Calculated properties

Task: estimate the r²SCAN+rVV10 result for BeZnS2 (Pmc21).
Answer: bulk modulus K 89 GPa